First-principles data

HfSiO$_4$ [I4$_1$/amd, #141], Mn$_{\mathrm{Hf}}$, charge 0, spin 3/2, about C2v symmetry, nucleus: Hf with 8 O at 2.09 to 2.27 Å, 3.47 Å from the atom with the most spin, mean of 2 alike by HSE06 (remark: hardly checked against measurements for such a metal; the isotropic part lacks core polarization) -> smallest-magnitude principal value of the ¹⁷⁷Hf hyperfine tensor 2.12 MHz, ¹⁷⁷Hf HFC principal value A$_{ii}$ (second largest in magnitude) 2.29 MHz, hafnium-177 hyperfine interaction tensor eigenvalue farthest from zero 2.85 MHz
MoO$_2$BrF + HF → MoO$_2$F$_2$ + HBr (gas-phase protonolysis) by ωB97M-V//ωB97X-D3(BJ) (remark: this method missed its lab check on activation energies) -> singlet TS enthalpy relative to isolated reactants (T = 298 K) 41.3 kJ mol⁻¹
monoclinic HfO$_2$, O$_{\mathrm{i}}$-Ti$_{\mathrm{Hf}}$ complex, charge -1, spin 1/2, about C1 symmetry, nucleus: O with 1 O at 2.03 Å and 3 Hf at 2.08 to 2.22 Å, 2.03 Å from the atom with the most spin by r²SCAN on HSE06 geometries (remark: this charge is never the stable one) -> ¹⁷O quadrupole coupling constant -4.14 MHz, net unpaired spin inside the atomic Voronoi polyhedron 0.384 electrons
alpha-SnO [P4/nmm], F on O's site next to a vacancy of O, charge +1, atom: O with 4 Sn at 2.15 to 2.26 Å, 2.7 Å from the defect by HSE06 ΔSCF on r²SCAN geometries (remark: such values missed their lab check) -> O 1s binding energy shift with respect to the pristine bulk 0.29 eV
amorphous Na2Si2O5, one Ar atom, at one cell's lowest site, centred 2.82 Å from the nearest atom of the undisturbed glass, closest contact Ar to Na 2.89 Å, at rest by r²SCAN+rVV10 (remark: a learned potential made the glass) -> net atomic charge on Ar (Bader) -0.02 e, maximum displacement magnitude among the glass matrix atoms 0.14 angstrom, glass strain energy 0.04 eV
AbC AbC-stacked ZrSSe/SnS$_2$ heterobilayer with ZrSSe on top, ordered Se-Zr-S from the bottom, sites lettered from the bottom, anions in capitals, strained to a common lattice by HSE06-D3(BJ) on r²SCAN+rVV10 geometries (remark: not checked against measurements) -> ΔV (top vacuum − bottom vacuum) 45.7 mV
solid C24H43O5Sb (SMILES CC[O][Sb]12([O]C(C(C)(C)C)=CC(C(C)(C)C)=[O+]1)[O]C(C(C)(C)C)=C[C-](C(C)(C)C)[O]2), molecular crystal, space group C2/c, 4 formula units per primitive cell, an ordered model of a disordered crystal by r²SCAN+rVV10//rev-vdW-DF2 (remark: the same calculation in rev-vdW-DF2 missed its lab check on differences between like compounds) -> static sublimation energy without vibrational contributions 149.1 kJ mol⁻¹, subl. enthalpy (298 K, ΔE$_{static}$ − 2RT approximation) 144.2 kJ mol⁻¹
perfect crystal of hcp Ru, pulled normal to (20-21) at 0 K with the lateral lattice held and no shear, in its smallest cell, which allows no slip, tension positive by r2SCAN -> normal stress σ at a strain of 0% -0.1 GPa, normal stress σ at a strain of 3% 16.2 GPa, normal stress σ at a strain of 6% 28.4 GPa, normal stress σ at a strain of 9% 37.3 GPa, normal stress σ at a strain of 12% 43.4 GPa, normal stress σ at a strain of 15% 47.3 GPa
monoclinic Ga$_2$O$_3$, Li$_{\mathrm{i}}$-Li$_{\mathrm{Ga}}$ complex, charge 0, spin 1/2, on the Ga site with 4 O at a mean 1.84 Å, about C1 symmetry, nucleus: Ga with 4 O at 1.82 to 1.86 Å, 3.31 Å from the atom with the most spin by r²SCAN on HSE06 geometries (remark: a lower, rearranged state exists) -> C$_Q$(⁶⁹Ga) 16.0 MHz, net unpaired spin inside the atomic Voronoi polyhedron -0.002 electrons
a-InZnO (In:Zn = 5:1), O atom (of a hydroxyl; neighbours In at 2.24 Å (which has 6 O), In at 2.27 Å (6 O), In at 2.33 Å (6 O); H at 1.007 Å; 1.01 Å from the defect) at interstitial H (charge +1; as a hydroxyl; nearest metals Zn at 2.2 Å, In at 2.5 Å, In at 2.5 Å, Zn at 2.7 Å and In at 2.8 Å), 1 eV broadening, energy scale calibrated to ZnO's measured peak by LAK with a full core hole on r²SCAN geometries (remark: not checked against measurements; a learned potential made the glass) -> X-ray absorption cross-section σ at O K-edge peak 1 of 3 0.92 Mb, O K-edge XANES peak height (absolute cross section, 2nd of 3 peaks) 1.02 Mb, O K-edge XAS peak height (absolute cross section, 3rd of 3 peaks) 1.19 Mb
α-cristobalite SiO2(101) with 4.9 single silanols per nm², band of the O-H stretch of OH bonded to Si (one mode per cell) at the reacting site after the step O-SiMe3* + MoO2Cl2 → O-MoO2Cl* + SiMe3Cl (earlier: SiMe3(NMe2) binds at O-H and loses NMe2 as HNMe2), 1.6 nm² cell by rev-vdW-DF2 (remark: the product may have lower forms) -> average bond length for the stretching mode 0.971 angstrom
amorphous SiO_x (x = 1.5) in a supercell of composition Si$_{44}$O$_{66}$, reaction Si-Si + HCl → Si-Cl + H-Si of one molecule with one Si-Si bond, at one 2.42 Å bond picked for a low product, with the attacked Si bonded to 2 O and 2 Si, and the leaving Si to 2 O and 2 Si at angles of 102°, 111° and 117° to the bond by PBE0-D3(BJ) on r²SCAN+rVV10 geometries (remark: the same calculation in r2SCAN+rVV10 missed its lab check on reaction energies; the glass is a bond-switching model) -> ΔE$_{rxn}$ (vs. free molecule + empty glass, negative = favourable) -1.06 eV